crystal & system & theory & remark & Ta 4f7/2 CLS relative to the substrate component [eV] \\
\hline
clean c-TaN(100) with a distorted structure & surface Ta atom (bonded to 5 N, and to N of the adsorbate; 0.5 Å below the adsorbate-free surface's top heavy atom) beside reacted SiMe3(NMe2) (split into C3H9Si (on N) and C2H6N (on Ta)), areal coverage of 0.65 per square nanometer & RPBE ΔSCF on r2SCAN+rVV10 geometries & its lab check passed, but had no case like this; the thin slab distorts; the surface is metastable, as it has a lower form; the slab is probably too thin, so it may be 0.4 eV off; other products may be lower & -0.20 \\